Calculated properties

PBEsol, with HSE06's band energies predicts that Ba2PCl (R-3m, rhombohedral) (carriers: holes) (remark: not converged) has a hole mobility along the highest-mobility axis (full matrix elements) of 1 cm²/Vs and a basal-plane hole mobility (tetragonal, trigonal or hexagonal crystal) of 1 cm²/Vs.